Calculated properties

| crystal | symmetry | case | method | result |
|---|---|---|---|---|
| Hf2TiGe2 | P4/mbm | - | SG4 | electronic density of states near the Fermi level (within about 0.2 eV) 0.827 states/eV per atom |
| Ni₂Mo₂NbTi₇ | I4mm | - | r2SCAN | volume per atom 15.4 Å³ per atom |
| Co2Ni3Al2 | C2/m | - | PBEsol+SOC | magnetic moment 0.42 μ_B/atom |
| (001)-oriented PtIrCa₄ surface | C2/c | film thickness 5.2 Å | MS-PBEl | electron work function 2.36 eV |